- IrNbMg2(110) surface (F-43m, no. 216), d_slab = 18.0 Å: hybrid DFT (HSE06) theoretical band gap 0.00 eV
- AsP3 (R3m, no. 160): r²SCAN+D3(BJ) density of states within about 0.4 eV of the Fermi level 0.151 states/eV per atom
- RhNb4(11-20) surface (R-3m, no. 166), d_slab = 9.1 Å: HISS work function 4.45 eV
- WNbS2Se2 (Cm, no. 8): rVV10 density of states within about 0.4 eV of the Fermi level 0.464 states/eV per atom
- CuCr3TiTe8 (R3m, no. 160): hybrid DFT (HSE06) density of states within about 0.4 eV of the Fermi level 0.288 states/eV per atom, spin polarisation near the Fermi level 14.65 %, largest spin moment on one atom 3.349 μB, energy of mixing from Ti4CuTe8 and Cr4CuTe8 in the F-43m structure -14.26 meV/atom
- Ir5Ru(100) surface (Cmmm, no. 65), d_slab = 3.8 Å: hybrid DFT (HSE06) work function 5.69 eV
- Ni2Ta3(110) surface (I4/mmm, no. 139), d_slab = 4.5 Å: hybrid DFT (HSE06) work function 4.56 eV
- SrPd2In (P63/mmc), neutral Sr vacancy, 32-atom cell: r²SCAN+SOC density of states within about 0.4 eV of the Fermi level 0.419 states/eV per atom